Relaxed structures from a DFT study of a Si dangling bond (backed by two Si and one O) near the interface of Al2O3 on Si(001)

They can include metastable forms and reference structures, such as a clean host or a free molecule. Learned potentials proposed many of the starting structures, and made any amorphous part.

A reaction's end (Al54H5O93SSi104, net moment 1 μB), relaxed in r2SCAN:
257
Lattice="10.8885 0 0 0 10.8885 0 0.0498 0.3116 31.9149" pbc="T T T"
O 1.474 4.256 0.011
O 4.05 7.093 0.104
Si 0.252 5.296 0.523
Si 5.12 5.92 0.536
Si 6.014 10.43 0.5
Si 8.374 2.575 0.559
Si 7.748 8.765 0.639
Si 10.702 0.429 0.693
Si 2.578 3.196 0.687
Si 3.056 8.255 0.708
Si 1.396 6.963 1.804
Si 6.821 6.973 1.839
Si 6.875 1.334 1.851
Si 1.446 1.553 1.949
Si 9.583 4.161 1.873
Si 9.502 9.691 1.893
Si 4.117 4.342 1.984
Si 4.322 9.678 2
Si 2.857 0.161 3.231
Si 5.528 2.841 3.156
Si 8.226 5.591 3.16
Si 0.051 8.312 3.177
Si 0.025 2.855 3.321
Si 2.722 5.663 3.312
Si 8.219 0.136 3.356
Si 5.557 8.269 3.372
Si 6.878 4.218 4.543
Si 4.171 1.538 4.602
Si 1.399 4.249 4.644
Si 9.576 6.956 4.565
Si 1.436 9.676 4.55
Si 9.585 1.501 4.684
Si 4.124 6.96 4.674
Si 6.895 9.641 4.712
Si 5.515 5.563 5.946
Si 0.093 0.127 5.964
Si 5.507 0.16 5.994
Si 2.788 2.878 5.968
Si 8.215 2.893 5.981
Si 0.041 5.614 5.976
Si 2.77 8.341 5.982
Si 8.265 8.283 6.015
Si 1.434 1.5 7.334
Si 4.158 4.229 7.319
Si 9.582 4.246 7.345
Si 6.868 6.921 7.338
Si 1.422 6.968 7.341
Si 4.133 9.685 7.35
Si 9.631 9.668 7.339
Si 6.872 1.521 7.356
Si 2.776 0.144 8.713
Si 8.262 0.147 8.688
Si 0.06 2.863 8.688
Si 5.498 2.886 8.695
Si 2.81 5.596 8.674
Si 8.23 5.59 8.716
Si 0.081 8.329 8.71
Si 5.509 8.306 8.687
Si 4.146 1.513 10.037
Si 1.446 4.229 10.021
Si 9.593 6.984 10.047
Si 6.899 9.664 10.036
Si 9.598 1.506 10.087
Si 6.868 4.228 10.066
Si 4.161 6.942 10.07
Si 1.417 9.678 10.096
Si 5.553 0.178 11.349
Si 0.09 5.617 11.341
Si 2.773 2.846 11.387
Si 8.194 2.852 11.428
Si 5.564 5.614 11.44
Si 2.786 8.296 11.417
Si 8.244 8.321 11.434
Si 0.056 0.143 11.474
Si 4.194 4.176 12.693
Si 9.588 4.286 12.656
Si 4.207 9.7 12.659
Si 1.429 1.52 12.812
Si 6.855 1.471 12.833
Si 1.398 6.94 12.775
Si 6.939 6.964 12.85
Si 9.546 9.685 12.853
Si 10.846 2.929 14.015
Si 2.829 5.514 13.976
Si 2.887 11.002 14.042
Si 5.569 8.444 14.066
Si 5.481 2.845 14.157
Si 8.359 5.581 14.163
Si 10.908 8.285 14.155
Si 8.165 0.142 14.275
Si 4.167 7.004 15.197
Si 1.42 4.183 15.325
Si 1.489 9.666 15.349
Si 6.991 4.133 15.446
Si 9.526 1.643 15.507
Si 4.102 1.478 15.569
Si 9.618 6.955 15.672
Si 6.771 9.686 15.725
H 3.902 4.345 16.28
Si 0.477 0.571 16.391
Si 5.875 5.926 16.358
Si 2.115 2.273 16.541
Si 2.713 8.143 16.597
Si 0.544 5.826 16.717
Si 8.03 2.693 17.045
Si 7.975 8.091 17.017
Si 5.6 0.445 17.096
O 1.615 7.02 17.133
O 6.836 6.867 17.3
O 6.974 1.403 17.529
S 4.276 4.778 17.518
H 0.145 0.294 17.823
O 3.625 8.706 17.796
H 4.811 3.582 17.851
O 2.136 2.412 18.214
O 0.464 5.078 18.176
O 8.508 8.732 18.393
O 8.384 3.327 18.472
O 5.189 0.41 18.749
Al 1.598 0.886 19.251
Al 0.948 3.655 19.257
O 1.523 10.056 19.296
Al 7.011 0.891 19.424
Al 3.728 8.277 19.46
O 8.771 0.598 19.61
O 5.439 7.63 19.648
O 0.317 2.051 19.708
O 2.36 4.654 19.777
O 5.235 4.837 19.796
Al 1.108 6.078 19.752
O 7.903 5.564 19.883
Al 8.645 9.597 19.936
O 2.243 7.48 20.001
Al 6.26 6.161 20.101
O 10.682 7.266 20.091
Al 7.763 3.736 20.154
O 6.586 2.354 20.279
O 6.921 10.156 20.321
Al 4.387 0.251 20.423
Al 0.862 8.812 20.36
O 2.852 1.11 20.516
O 0.033 4.769 20.497
Al 9.835 1.533 20.662
Al 3.818 4.485 20.685
Al 9.173 6.538 20.722
O 4.257 9.437 20.695
O 10.172 9.662 20.812
Al 5.991 8.762 20.966
O 8.113 8.061 21.083
O 9.102 3.071 21.216
O 4.11 3.058 21.67
O 6.13 6.579 21.841
O 5.263 0.746 21.887
Al 2.684 2.017 22.035
O 10.611 0.916 22.096
Al 5.85 2.516 22.065
O 6.937 4.049 22.059
O 3.413 5.557 22.093
O 1.378 9.231 22.133
O 1.454 3.302 22.241
Al 10.516 4.367 22.168
O 9.088 5.636 22.28
Al 10.623 10.017 22.537
O 6.206 9.141 22.729
Al 4.692 6.485 22.825
O 7.38 1.666 22.903
Al 8.207 8.417 22.873
Al 6.679 10.936 22.893
Al 8.337 3.116 22.998
Al 2.169 4.709 23.029
Al 7.246 5.557 23.115
O 0.715 5.651 23.058
O 9.998 8.307 23.196
O 8.349 10.195 23.247
O 3.992 7.974 23.3
O 2.1 1.048 23.371
Al 2.437 8.779 23.421
O 10.081 3.136 23.518
Al 0.32 1.706 23.656
O 5.312 2.731 23.977
O 5.496 5.561 24.05
Al 10.899 7.005 23.978
O 7.655 7.146 23.971
O 7.949 4.329 24.336
Al 4.989 9.21 24.277
O 10.706 10.822 24.288
O 2.973 4.07 24.43
O 5.772 10.841 24.502
O 1.472 7.865 24.602
O 3.232 9.86 24.626
Al 4.738 4.186 24.727
Al 9.085 10.468 24.854
Al 2.195 0.465 25.111
Al 5.102 1.429 25.101
O 1.021 2.015 25.415
O 10.25 6.154 25.376
Al 8.867 5.057 25.61
O 3.473 1.594 25.73
Al 7.381 7.67 25.655
O 5.697 8.304 25.655
O 8.533 9.036 25.723
Al 2.302 3.161 25.9
O 8.544 0.609 26.195
Al 1.966 8.404 26.253
O 1.471 10.197 26.436
O 4.464 4.327 26.502
O 1.843 4.927 26.526
O 7.712 6.093 26.457
O 5.883 2.02 26.584
O 9.868 4.22 26.831
O 3.455 7.434 26.776
Al 0.275 5.721 26.934
Al 3.376 5.695 27.089
Al 7.355 1.368 27.202
O 0.776 7.498 27.215
Al 5.179 8.108 27.431
Al 8.218 9.74 27.388
Al 4.713 2.852 27.692
O 7.235 8.279 27.703
Al 0.415 10.86 27.729
O 2.711 2.901 27.776
Al 9.676 2.97 28.014
O 9.941 9.716 27.956
O 7.964 2.642 28.199
Al 7.605 6.577 28.185
O 7.047 10.879 28.232
O 5.636 6.528 28.262
O 10.609 1.505 28.351
O 4.672 9.422 28.39
O 9.424 6.876 28.55
Al 10.624 8.125 28.512
O 0.518 5.207 28.697
O 4.417 1.343 28.781
O 3.304 5.276 28.875
O 1.791 10.925 28.931
Al 2.689 1.53 28.971
O 5.59 3.766 28.968
Al 1.902 4.183 28.964
Al 5.445 10.747 29.135
O 7.951 5.211 29.304
Al 4.996 5.392 29.431
Al 7.271 3.627 29.548
Al 9.805 5.397 29.634
O 9.909 3.505 29.7
O 1.636 2.662 29.938
O 0.559 8.566 29.908
Al 10.834 2.051 30.201
Al 1.401 9.929 30.382
O 5.709 10.923 30.847
O 0.389 0.406 31.041
O 5.541 5.551 31.039
O 7.538 3.151 31.166
O 10.298 6.014 31.172
H 8.219 8.706 31.167
H 3.455 2.896 31.522
O 2.644 9.611 31.485
O 9.788 1.972 31.889

A reaction's end (Al54H5O93SSi104, net moment 1 μB), relaxed in r2SCAN:
257
Lattice="10.8885 0 0 0 10.8885 0 0.0498 0.3116 31.9149" pbc="T T T"
O 1.474 4.268 0.009
O 4.052 7.109 0.096
Si 8.38 2.584 0.548
Si 0.253 5.308 0.514
Si 5.119 5.934 0.527
Si 6.016 10.443 0.492
Si 7.75 8.779 0.628
Si 10.705 0.438 0.683
Si 2.58 3.209 0.675
Si 3.058 8.27 0.7
Si 6.875 1.35 1.839
Si 1.395 6.979 1.79
Si 6.821 6.989 1.826
Si 1.447 1.567 1.936
Si 9.582 4.176 1.861
Si 9.501 9.705 1.883
Si 4.115 4.358 1.974
Si 4.323 9.695 1.99
Si 5.527 2.859 3.14
Si 8.224 5.607 3.145
Si 2.857 0.178 3.217
Si 0.05 8.329 3.162
Si 8.217 0.153 3.342
Si 0.025 2.872 3.305
Si 2.719 5.681 3.297
Si 5.559 8.287 3.358
Si 6.872 4.238 4.525
Si 9.572 6.975 4.548
Si 1.432 9.697 4.532
Si 4.168 1.561 4.585
Si 1.395 4.269 4.627
Si 9.581 1.522 4.666
Si 4.119 6.982 4.654
Si 6.892 9.661 4.697
Si 0.087 0.149 5.945
Si 2.785 2.902 5.949
Si 5.508 5.587 5.925
Si 5.502 0.183 5.974
Si 8.21 2.915 5.96
Si 0.036 5.636 5.958
Si 8.261 8.305 5.998
Si 2.766 8.365 5.961
Si 1.427 1.525 7.31
Si 6.864 1.547 7.332
Si 4.147 4.262 7.3
Si 9.574 4.269 7.323
Si 6.86 6.944 7.316
Si 1.415 6.996 7.318
Si 4.126 9.711 7.328
Si 9.623 9.694 7.321
Si 2.768 0.17 8.689
Si 8.252 0.174 8.666
Si 0.053 2.889 8.664
Si 5.492 2.92 8.666
Si 2.798 5.63 8.658
Si 8.222 5.615 8.694
Si 5.501 8.331 8.664
Si 0.075 8.355 8.689
Si 4.133 1.553 9.999
Si 1.426 4.265 9.999
Si 6.86 4.256 10.045
Si 9.586 7.01 10.023
Si 6.886 9.691 10.011
Si 9.589 1.533 10.062
Si 4.15 6.979 10.054
Si 1.409 9.706 10.077
Si 5.537 0.218 11.31
Si 0.066 5.644 11.336
Si 2.763 2.887 11.358
Si 8.193 2.882 11.41
Si 5.551 5.643 11.418
Si 2.778 8.338 11.414
Si 8.239 8.35 11.412
Si 0.041 0.167 11.458
Si 4.186 9.781 12.644
Si 4.184 4.204 12.672
Si 9.552 4.328 12.666
Si 6.849 1.492 12.793
Si 1.405 1.571 12.776
Si 1.387 6.965 12.762
Si 6.923 7.002 12.822
Si 9.54 9.706 12.844
Si 2.862 0.206 14.045
Si 10.824 2.966 14.024
Si 2.83 5.546 13.976
Si 5.558 8.507 14.023
Si 5.498 2.881 14.117
Si 8.305 5.603 14.195
Si 10.9 8.307 14.168
Si 8.146 0.156 14.261
Si 4.186 7.06 15.147
Si 1.422 4.202 15.331
Si 1.483 9.724 15.335
Si 9.489 1.67 15.499
Si 6.901 4.19 15.494
Si 4.178 1.676 15.718
Si 9.601 6.961 15.681
Si 6.765 9.686 15.716
Si 0.402 0.567 16.42
Si 5.716 5.925 16.476
Si 2.042 2.273 16.576
H 3.331 5.187 16.638
Si 2.72 8.183 16.58
H 4.446 2.832 16.746
Si 0.544 5.847 16.74
Si 7.947 8.08 17.028
Si 5.602 0.431 17.118
Si 7.968 2.712 17.066
O 1.565 7.1 17.061
O 6.805 6.879 17.287
O 6.991 1.363 17.534
S 4.157 5.08 17.703
H 0.062 0.268 17.84
O 3.625 8.728 17.791
O 2.101 2.389 18.233
O 0.553 5.096 18.201
O 8.49 8.726 18.397
O 8.319 3.33 18.495
O 5.208 0.365 18.765
Al 1.586 0.867 19.289
Al 0.963 3.634 19.296
O 1.49 10.043 19.271
Al 7.018 0.854 19.442
Al 3.765 8.216 19.436
O 8.776 0.572 19.619
O 5.467 7.589 19.648
O 0.306 2.037 19.727
Al 1.144 6.046 19.808
O 2.373 4.591 19.871
O 5.422 4.707 19.919
O 7.948 5.563 19.904
O 2.264 7.458 19.987
Al 8.651 9.575 19.952
Al 6.306 6.143 20.119
O 10.713 7.237 20.124
Al 7.671 3.736 20.186
O 6.589 2.281 20.337
O 6.926 10.125 20.349
Al 4.403 0.202 20.439
Al 0.876 8.793 20.357
O 2.863 1.065 20.521
O 0.04 4.736 20.512
Al 9.812 1.535 20.674
Al 3.903 4.42 20.664
Al 9.197 6.526 20.747
O 4.269 9.384 20.686
O 10.184 9.636 20.816
Al 6.003 8.718 20.991
O 8.133 8.044 21.097
O 9.073 3.066 21.224
O 4.118 3.009 21.691
O 5.249 0.698 21.924
O 6.152 6.591 21.854
Al 2.711 1.962 22.048
O 10.613 0.902 22.091
Al 5.852 2.471 22.096
O 6.938 4.024 22.096
O 3.459 5.509 22.076
O 1.397 9.215 22.124
Al 10.496 4.348 22.18
O 1.45 3.218 22.298
O 9.104 5.629 22.309
Al 10.641 10.003 22.536
Al 4.704 6.463 22.822
O 6.216 9.114 22.752
O 7.378 1.635 22.937
Al 8.227 8.399 22.886
Al 6.683 10.902 22.914
Al 8.33 3.091 23.016
Al 2.196 4.663 22.998
O 0.743 5.619 23.037
Al 7.256 5.543 23.137
O 10.018 8.288 23.195
O 3.999 7.951 23.299
O 8.36 10.174 23.259
O 2.125 0.98 23.369
Al 2.446 8.756 23.419
O 10.072 3.121 23.522
Al 0.355 1.718 23.623
O 5.316 2.709 23.992
Al 10.917 6.973 23.959
O 7.677 7.13 23.987
O 5.511 5.551 24.056
Al 4.995 9.179 24.289
O 10.73 10.807 24.282
O 2.989 4.066 24.428
O 7.951 4.31 24.358
O 5.77 10.813 24.523
O 1.481 7.836 24.592
Al 4.754 4.174 24.727
O 3.229 9.808 24.667
Al 9.111 10.458 24.856
Al 2.188 0.44 25.112
Al 5.101 1.404 25.111
O 1.034 2.013 25.389
O 10.269 6.134 25.364
Al 8.879 5.051 25.614
O 3.471 1.569 25.732
Al 7.4 7.664 25.664
O 5.713 8.281 25.664
O 8.553 9.029 25.732
Al 2.314 3.147 25.887
O 8.563 0.599 26.201
Al 1.985 8.403 26.232
O 1.465 10.19 26.439
O 4.481 4.319 26.503
O 1.858 4.913 26.535
O 7.733 6.09 26.467
O 5.888 2.006 26.587
O 9.884 4.218 26.834
O 3.467 7.426 26.775
Al 0.291 5.719 26.925
Al 3.392 5.688 27.081
Al 7.367 1.361 27.195
O 0.79 7.497 27.204
Al 5.188 8.101 27.433
Al 8.232 9.737 27.392
Al 4.724 2.847 27.691
O 7.246 8.279 27.712
Al 0.418 10.856 27.729
O 2.722 2.891 27.765
Al 9.684 2.967 28.007
O 9.951 9.713 27.971
O 7.972 2.641 28.19
Al 7.617 6.579 28.19
O 7.059 10.878 28.234
O 10.618 1.505 28.347
O 5.65 6.525 28.265
O 4.681 9.418 28.391
Al 10.644 8.12 28.508
O 9.435 6.88 28.554
O 0.528 5.212 28.695
O 4.426 1.34 28.783
Al 1.911 4.181 28.933
O 3.316 5.269 28.867
O 1.796 10.927 28.929
Al 2.698 1.528 28.964
O 5.6 3.762 28.968
Al 5.455 10.746 29.127
O 7.961 5.211 29.305
Al 5.005 5.387 29.425
Al 7.284 3.625 29.537
Al 9.815 5.398 29.625
O 9.915 3.505 29.695
O 1.647 2.667 29.929
O 0.58 8.557 29.907
Al 10.846 2.055 30.189
Al 1.406 9.931 30.375
O 5.714 10.928 30.84
O 0.39 0.41 31.034
O 5.541 5.556 31.037
O 7.541 3.152 31.158
O 10.296 6.021 31.166
H 8.221 8.72 31.157
H 3.46 2.908 31.514
O 2.648 9.634 31.485
O 9.794 1.982 31.885

A reaction's end (Al54H5O93SSi104, net moment 1 μB), relaxed in HSE06:
257
Lattice="10.8885 0 0 0 10.8885 0 0.0498 0.3116 31.9149" pbc="T T T"
O 1.448 4.24 0.073
O 4.032 7.089 0.133
Si 0.234 5.29 0.548
Si 5.108 5.923 0.546
Si 6.006 10.426 0.517
Si 8.373 2.578 0.567
Si 10.698 0.448 0.702
Si 2.558 3.188 0.728
Si 3.036 8.247 0.733
Si 7.738 8.769 0.674
Si 1.382 6.957 1.829
Si 6.872 1.335 1.858
Si 9.564 4.164 1.896
Si 6.804 6.976 1.86
Si 9.498 9.704 1.909
Si 1.429 1.553 1.989
Si 4.114 4.341 1.998
Si 4.309 9.677 2.012
Si 5.525 2.841 3.167
Si 8.21 5.595 3.179
Si 0.042 8.319 3.192
Si 2.849 0.159 3.252
Si 0.009 2.862 3.345
Si 2.717 5.662 3.327
Si 8.213 0.143 3.369
Si 5.545 8.274 3.388
Si 4.167 1.542 4.614
Si 6.868 4.218 4.559
Si 9.567 6.961 4.577
Si 1.43 9.676 4.567
Si 9.573 1.506 4.704
Si 1.393 4.252 4.659
Si 4.115 6.963 4.689
Si 6.888 9.646 4.721
Si 0.087 0.132 5.975
Si 5.503 0.165 6.004
Si 2.784 2.881 5.978
Si 8.206 2.898 5.998
Si 0.035 5.621 5.987
Si 5.508 5.567 5.956
Si 2.763 8.344 5.996
Si 8.258 8.289 6.025
Si 1.43 1.503 7.342
Si 4.153 4.233 7.328
Si 6.863 6.925 7.345
Si 9.626 9.673 7.348
Si 6.866 1.525 7.368
Si 9.578 4.251 7.354
Si 1.416 6.972 7.353
Si 4.13 9.69 7.357
Si 2.773 0.148 8.719
Si 8.261 0.152 8.695
Si 0.057 2.868 8.693
Si 5.494 2.892 8.703
Si 2.807 5.6 8.682
Si 8.227 5.597 8.722
Si 0.077 8.335 8.718
Si 5.506 8.311 8.693
Si 4.142 1.518 10.041
Si 1.444 4.232 10.025
Si 6.898 9.667 10.039
Si 9.598 1.511 10.092
Si 6.866 4.234 10.07
Si 4.159 6.947 10.074
Si 9.59 6.99 10.052
Si 1.416 9.683 10.102
Si 5.554 0.185 11.346
Si 0.092 5.624 11.339
Si 2.77 2.85 11.392
Si 8.195 2.859 11.428
Si 5.564 5.622 11.441
Si 2.786 8.302 11.419
Si 8.243 8.326 11.437
Si 0.058 0.151 11.479
Si 4.194 4.182 12.688
Si 9.591 4.292 12.651
Si 4.211 9.707 12.652
Si 1.431 1.526 12.819
Si 6.857 1.477 12.828
Si 1.399 6.945 12.773
Si 6.939 6.969 12.851
Si 9.548 9.691 12.851
Si 10.848 2.938 14.013
Si 2.831 5.519 13.97
Si 2.895 11.007 14.036
Si 5.484 2.854 14.146
Si 0.021 8.289 14.149
Si 5.571 8.453 14.059
Si 8.366 5.586 14.156
Si 8.169 0.149 14.265
Si 4.168 7.011 15.187
Si 1.425 4.191 15.32
Si 1.499 9.667 15.334
Si 6.998 4.138 15.431
Si 9.529 1.649 15.495
Si 4.111 1.487 15.556
Si 9.623 6.958 15.664
Si 6.78 9.692 15.711
H 3.939 4.339 16.256
Si 5.885 5.939 16.335
Si 0.491 0.58 16.361
Si 2.122 2.279 16.524
Si 2.714 8.142 16.59
Si 0.546 5.828 16.716
Si 8.034 2.7 17.032
Si 7.981 8.098 17.006
Si 5.617 0.454 17.077
O 1.612 7.024 17.113
O 6.838 6.88 17.28
O 6.986 1.407 17.512
S 4.3 4.773 17.496
H 0.168 0.297 17.795
H 4.862 3.595 17.828
O 3.618 8.694 17.795
O 2.127 2.406 18.197
O 0.472 5.084 18.177
O 8.509 8.736 18.382
O 8.376 3.332 18.459
O 5.207 0.417 18.726
Al 1.597 0.883 19.244
Al 0.965 3.651 19.25
O 1.503 10.057 19.303
Al 7.021 0.897 19.41
Al 3.716 8.275 19.459
O 8.775 0.596 19.605
O 0.324 2.05 19.7
O 5.423 7.619 19.671
O 2.372 4.651 19.769
O 5.233 4.833 19.789
Al 1.104 6.068 19.755
O 7.896 5.564 19.884
Al 8.642 9.598 19.926
O 2.23 7.48 19.997
Al 7.763 3.735 20.143
Al 6.252 6.153 20.117
O 10.674 7.249 20.099
O 6.59 2.354 20.269
O 6.921 10.16 20.302
Al 4.404 0.261 20.396
Al 0.852 8.805 20.361
O 2.868 1.115 20.491
O 0.06 4.744 20.5
Al 9.839 1.537 20.65
Al 3.823 4.479 20.684
Al 9.154 6.552 20.723
O 4.258 9.451 20.669
O 10.161 9.646 20.814
Al 5.985 8.779 20.952
O 8.097 8.062 21.079
O 9.097 3.069 21.201
O 4.116 3.052 21.667
O 5.267 0.747 21.87
O 6.133 6.557 21.852
Al 2.705 1.995 22.027
O 10.613 0.908 22.078
Al 5.857 2.511 22.057
O 6.939 4.042 22.058
O 3.414 5.543 22.097
O 1.367 9.215 22.133
Al 10.504 4.374 22.162
O 1.468 3.264 22.271
O 9.089 5.638 22.269
Al 10.62 10.014 22.532
O 6.198 9.141 22.715
Al 4.691 6.477 22.827
O 7.375 1.663 22.897
Al 8.2 8.416 22.87
Al 6.671 10.934 22.887
Al 8.335 3.113 22.984
Al 2.169 4.69 23.029
O 0.715 5.636 23.054
Al 7.243 5.553 23.115
O 9.991 8.302 23.198
O 8.338 10.191 23.246
O 2.112 1.011 23.347
O 3.989 7.971 23.288
Al 2.429 8.768 23.418
O 10.078 3.132 23.492
Al 0.343 1.717 23.616
O 5.312 2.729 23.977
Al 10.898 6.996 23.969
O 7.652 7.144 23.967
O 5.495 5.557 24.054
O 7.961 4.33 24.327
Al 4.981 9.202 24.271
O 10.703 10.826 24.272
O 2.974 4.09 24.445
O 5.752 10.837 24.483
O 1.469 7.852 24.596
O 3.218 9.832 24.638
Al 4.742 4.182 24.727
Al 9.087 10.461 24.846
Al 2.184 0.455 25.096
Al 5.101 1.425 25.096
O 1.035 2.017 25.377
O 10.266 6.139 25.371
Al 8.875 5.056 25.605
O 5.698 8.305 25.649
O 3.47 1.579 25.704
Al 7.382 7.671 25.652
O 8.539 9.029 25.711
Al 2.322 3.139 25.888
O 8.523 0.583 26.196
Al 1.971 8.405 26.242
O 7.726 6.096 26.449
O 1.468 10.198 26.439
O 4.48 4.322 26.501
O 5.879 2.004 26.586
O 1.853 4.896 26.579
O 9.868 4.215 26.828
O 3.458 7.429 26.77
Al 0.277 5.719 26.936
Al 3.399 5.691 27.087
Al 7.352 1.357 27.21
O 0.781 7.496 27.208
Al 5.19 8.108 27.429
Al 8.221 9.745 27.37
Al 4.728 2.85 27.701
O 7.24 8.276 27.682
Al 0.422 10.855 27.743
O 2.744 2.877 27.754
O 9.941 9.718 27.94
Al 9.677 2.971 28.015
O 7.967 2.636 28.196
Al 7.615 6.577 28.175
O 7.054 10.872 28.242
O 10.618 1.509 28.347
O 5.647 6.528 28.258
O 4.691 9.416 28.397
Al 10.625 8.13 28.498
O 9.427 6.883 28.555
O 0.513 5.212 28.696
O 4.431 1.342 28.799
Al 1.908 4.185 28.879
O 3.321 5.266 28.861
O 1.798 10.937 28.943
Al 2.704 1.535 28.974
O 5.607 3.768 28.972
Al 5.456 10.739 29.149
O 7.962 5.213 29.296
Al 5.008 5.392 29.43
Al 7.291 3.628 29.55
Al 9.812 5.401 29.638
O 9.906 3.504 29.697
O 1.647 2.691 29.903
O 0.548 8.602 29.886
Al 10.854 2.068 30.196
Al 1.398 9.944 30.393
O 5.712 10.907 30.862
O 5.527 5.569 31.043
O 0.404 0.436 31.054
O 7.545 3.165 31.173
O 10.302 6.002 31.182
H 8.214 8.705 31.208
O 2.612 9.597 31.513
H 3.407 2.869 31.557
O 9.792 1.988 31.899
